Computed values

According to mBEEF, a nanosheet of ordered Zr0.5Ti0.5SSe in P2/m, #10 (1 layer) has an E_vac − E_VBM of 6.06 eV.